{"compound": "near-interfacial V_O defect containing 2 added H atoms, a-La2O3 on a-SiO2", "system": "in the amorphous La2O3, 1.8 Å away from interface 1", "method": "TASK", "remark": "one site in one model; the passivant doesn't stay bonded at the defect; the defect moves or rebonds away from this site; includes a wider rearrangement of the stack; an unsure charge correction; its depth differs with its charge; the same calculation in HSE06 missed its lab check", "transition level above valence band of amorphous La2O3 (+4/+2) [eV]": 2.14}
{"compound": "product complex of the vapor-phase ligand redistribution Ti(CH3)I3 + Al(CH3)3 → Ti(CH3)2I2 + Al(CH3)2I", "system": "calculated as a singlet", "method": "PBE0-D3(BJ)//ωB97X-D3(BJ)", "remark": "not checked against measurements", "enthalpy at 298 K relative to the separated reactants [kJ/mol]": -54.4}
{"compound": "wurtzite zinc monoxide", "system": "pair made of a substitutional nitrogen impurity at the oxygen site and a substitutional sodium impurity at the zinc site (N_{O}–Na_{Zn}), charge -1, spin 1/2, about C3v symmetry, nucleus: N with 3 Zn at 1.93 Å and 1 Na at 2.30 Å, part of the defect and with the most spin", "method": "r²SCAN on HSE06 geometries", "quadrupole coupling eQVzz/h of ¹⁴N [MHz]": 4.82, "net spin on the atom (in its Voronoi cell) [electrons]": 0.827}
{"compound": "P_Cu substitutional defect in amorphous Cu50Ta50", "system": "average over sites", "method": "r²SCAN", "remark": "a learned potential made the glass", "Bader charge of P [e]": -1.22, "Bader volume of P [Å³]": 16.4, "magnetic moment of P [μB]": 0, "distance from P to its nearest atom [Å]": 2.30}
{"compound": "4H-carborundum", "system": "pair made of a substitutional chlorine impurity at the carbon site and a substitutional phosphorus impurity at the silicon site (Cl_{C}–P_{Si}), 4H polytype, charge +1, spin 1/2, on the hexagonal site of C and the hexagonal site of Si, about Cs symmetry, nucleus: P with 3 C at 1.81 Å and 3 Si at 2.47 Å, part of the defect, 4.25 Å from the atom with the most spin", "method": "PBEsol on HSE06 geometries", "net spin on the atom (in its Voronoi cell) [electrons]": 0.000}
{"compound": "Sc(MeCp) adsorbed on Sc/Si-terminated ScSi(010) (axes c < a < b)", "method": "rev-vdW-DF2", "remark": "this method missed its lab check", "formation energy (against Sc(s), CH4(g) and H2(g)) [eV]": 4.98}
{"compound": "third transition state in the aqueous cleavage of the Si-Si bond of SiH2(NH2)-SiH3 (a cluster model of silicon-rich nitride) by water", "system": "3 further explicit waters, in pure water, associative path; at this point: H transfer", "method": "B3LYP-D4/C-PCM", "Si-Si distance (bond to the leaving group) [Å]": 4.085, "magnitude of the imaginary frequency [cm-1]": 921}
{"compound": "amorphous-phase Al2SiO5", "system": "reaction Al-O + H2 → Al-H + H-O of one molecule with one Al-O bond, single 1.92 Å bond picked for low TS energy, attacked Al 5-fold coordinated by O, leaving O 3-fold coordinated by Al with its other bonds at 124° and 127° to this one", "method": "PBE0-D3(BJ) on r²SCAN+rVV10 geometries", "remark": "a learned potential made the glass", "calculated gap of the cell at Γ (before the molecule comes) [eV]": 6.62, "calculated gap of the cell at Γ (with the molecule beside it, before it reacts) [eV]": 6.75, "calculated gap of the cell at Γ (at the transition state) [eV]": 6.78, "calculated gap of the cell at Γ (in the product) [eV]": 6.71}
{"compound": "amorphous hydrogenated silicon carbonitride (a-SiCN:H) containing 21 at.% hydrogen (Si46N32C26H28 model)", "system": "reaction Si-N + H2 → Si-H + H-N of one molecule with one Si-N bond, for one representative 1.79 Å Si–N bond, attacked Si coordinated by 4 N, leaving N by 3 Si, at 115° and 124° to the breaking bond", "method": "r²SCAN+rVV10", "remark": "barely checked against measurements; the glass is a bond-switching model; this glass's gap and easiest reactions may be those of defects; probably about 0.2 eV too low, to judge by coupled cluster on molecules", "transition-state energy (relative to the free gas and the empty glass) [eV]": 2.42, "activation barrier (from the molecule's lowest state beside the bond) [eV]": 1.96}
{"compound": "the first transition state in the aqueous cleavage of the Nb-O bond of NbO(OH)2-ONbO(OH)2 (a cluster model of Nb2O5) by HF with H3O⁺", "system": "3 further explicit waters, etchant at 1 mol/L, its parts already together, a path on which the metal first binds the new group; at this point: Nb-F forms and H transfer", "method": "ωB97M-V/SMD//B3LYP-D4", "Nb-O Wiberg bond order (bond to the leaving group)": 0.70, "Nb-F Wiberg bond order (forming bond)": 0.08}
{"compound": "chlorine atom adsorbed on Ni/Si-terminated NiSi (111) at a CO precoverage of 8.6 per nm²", "system": "in-plane cell area 1.16 nm²", "method": "rev-vdW-DF2", "remark": "the surface itself rearranges; the layer rearranges into a higher form than its reference, and a lower one may exist", "shortest bond from adsorbate Cl to surface Si [Å]": 2.10}
{"compound": "SiO2(101) (α-cristobalite, 4.9 single silanols/nm²)", "system": "band of the symmetric N-C stretch of CH3 bonded to N (mixed with the rock of CH3 bonded to N; Si-N stretch of N bonded to two C and Si; the higher in wavenumber of 2 such; one mode per cell) at the reacting site after the step O-SiMe3* + SiH(NMe2)3 → O-SiH(NMe2)2* + SiMe3(NMe2) (earlier: SiMe3(NMe2) binds at O-H and loses NMe2 as HNMe2), in-plane cell area of 1.6 nm²", "method": "rev-vdW-DF2", "remark": "such values missed their lab check in r2SCAN+rVV10; the product may have lower forms", "harmonic wavenumber [cm-1]": 990}
{"compound": "O loss from WO2Cl2* to give WOCl2* and O* on the Si-terminated (112) facet of tetragonal-phase WSi2 already carrying 18.5 W adatoms per nm²", "system": "in-plane cell area 1.24 nm²", "method": "r²SCAN+rVV10//rev-vdW-DF2", "remark": "the same calculation in rev-vdW-DF2 missed its lab check on clean surfaces' barriers; the surface itself rearranges; an adsorbed state may be short-lived; it may split as it lands; the barrier may be too high, as the path starts above the reactants' lowest state; the layer is metastable; only an estimate, as no saddle converged; further bonds break past the saddle", "activation barrier from the adsorbed reactant [eV]": 1.17}
{"compound": "Ru (elemental ruthenium)", "space_group": "P63/mmc", "system": "ordered alloy with Te substituting for 1 of 16 Ru atoms, cell formula Ru15Te, SG P-6m2, charge 0", "method": "r²SCAN", "mean lattice constant a (of the host's cell) [Å]": 2.725, "mean lattice constant c (of the host's cell) [Å]": 4.316}
{"compound": "OsAl intermetallic", "space_group": "Pm-3m", "system": "substitutional rhodium impurity at the aluminum site (Rh_{Al}), rich limits from the elemental reference phases or the onset of spontaneous vacancy formation, neglecting secondary compound phases", "method": "RPBE on r²SCAN geometries", "remark": "not checked against measurements", "solution energy (Os-rich, Rh from bulk Rh) [eV]": 1.13, "solution energy (Al-rich, Rh from bulk Rh) [eV]": 1.86}
{"compound": "aqueous-phase oxidation of the Si-Si bond of Si(OH)3-Si(SiH3)2GeH3 (SiGe cluster model) by PAA", "system": "with 3 extra water molecules treated explicitly, 1 mol L⁻¹ etchant, oxidation via a multistep mechanism", "method": "LC-ωPBE-D3(BJ)/SMD//B3LYP-D4", "remark": "this method missed its lab check", "Gibbs energy barrier at 25 °C (largest rise from the reactants or any minimum reached first) [kJ/mol]": 83.5, "log10 of the Eyring rate per bond in s⁻¹ (25 °C, 1 mol/L of etchant)": -1.8}
{"compound": "CCF3 adsorbed on Ir(111) precovered with 5.8 O per nm²", "system": "1.03 nm² cell", "method": "optB88-vdW//rev-vdW-DF2", "remark": "the same calculation in rev-vdW-DF2 missed its lab check on clean surfaces", "formation energy (against CH4(g), HF(g) and H2(g)) [eV]": 3.20, "change in adsorption energy from the clean surface (positive if weaker) [eV]": 0.48}
{"compound": "pristine Mo(110)", "system": "O atom (bonded to C and Ru, and to 2 Mo of the surface) of intact adsorbed Ru(acac)3, 0.65 nm⁻² coverage", "method": "RPBE ΔSCF on r²SCAN+rVV10 geometries", "remark": "not checked against measurements; partly dissociated, with a bond stretched by over 18%; at best metastable, as a reacted form is lower", "core-level O 1s binding-energy shift (relative to O bonded to 2 H in gaseous H2O, after adding the adsorbate-free surface's work function) [eV]": -3.72}
{"compound": "amorphous indium gallium zinc oxide with an atomic ratio of In:Ga:Zn = 2:3:1", "system": "O atom (neighbours Ga at 1.80 Å (which has 5 O), In at 2.03 Å (6 O), In at 2.11 Å (6 O); 3.92 Å from the defect) at an O vacancy (charge 0; the missing O was bonded to 1 In, 1 Ga and 2 Zn; nearest metals Ga at 1.3 Å, Zn at 1.8 Å, Zn at 1.9 Å, In at 2.4 Å and In at 3.3 Å)", "method": "LAK with a full core hole on r²SCAN geometries", "remark": "such values missed their lab check; a learned potential made the glass", "shift of the onset of the O K-edge absorption (relative to the same atom without the defect) [eV]": -0.27, "shift of the centroid of the O K-edge absorption (relative to the same atom without the defect) [eV]": -0.34}
{"compound": "a 6-atom Sb cluster on TiN(111), with a full layer of F in the places of the next N", "system": "lowest form found, unreacted with the surface", "method": "PBEsol", "remark": "the same calculation in r2SCAN+rVV10 missed its lab check; an idealized termination", "binding energy per atom against free atoms (positive if bound) [eV]": 2.59, "energy to split into adsorbed clusters of 4 and 2 atoms [eV]": 1.45, "energy to split into adsorbed clusters of 3 and 3 atoms [eV]": 3.20}
{"compound": "amorphous Ga2O3", "system": "Ga atom (bonded to 5 O at 1.88 to 1.96 Å), defect-free, quenched sample 6", "method": "LAK on r²SCAN geometries", "remark": "such values missed their lab check; a learned potential made the glass", "quadrupole coupling C_Q of ⁷¹Ga [MHz]": 19.4}
{"compound": "monoclinic hafnium(IV) oxide", "space_group": "P21/c", "system": "pair made of a substitutional strontium impurity at the hafnium site and a substitutional tungsten impurity at the hafnium site (Sr_{Hf}–W_{Hf}), charge -2, spin 1, about C1 symmetry, nucleus: Hf with 7 O at 2.06 to 2.26 Å, 3.4 Å from the atom with the most spin", "method": "HSE06", "remark": "hardly checked against measurements for such a metal; the isotropic part lacks core polarization", "isotropic ¹⁷⁷Hf hyperfine coupling a [MHz]": 6.32, "axial ¹⁷⁷Hf hyperfine coupling b (A∥ = a + 2b) [MHz]": -0.20}
{"compound": "thermal ALD of Rh on the Rh(111) surface from alternating pulses of [RhCl(PF3)2]2 and HCOOH", "system": "doses: 10 Pa for 2 s then 100 Pa for 10 s, with 5 s purges", "method": "a mean-field microkinetic model on optB88-vdW//rev-vdW-DF2 (worse than guessing on published processes)", "remark": "this model missed its lab check; no growth of Rh; that may be false, as this functional puts deposition too far uphill", "net Rh growth per cycle (100 °C) [atoms/nm²]": 0.038}
{"compound": "monoclinic ZrO2", "space_group": "P21/c", "system": "Ge on Zr's site next to Mg on Zr's site, charge -1, spin 1/2, about C1 symmetry, nucleus: Ge with 6 O at 1.85 to 2.04 Å, part of the defect, 1.85 Å from the atom with the most spin", "method": "HSE06", "remark": "this charge is never the stable one; the isotropic part lacks core polarization", "principal ⁷³Ge hyperfine value (smallest in size) [MHz]": 8.52, "principal ⁷³Ge hyperfine value (middle in size) [MHz]": 8.67, "principal ⁷³Ge hyperfine value (largest in size) [MHz]": 9.32}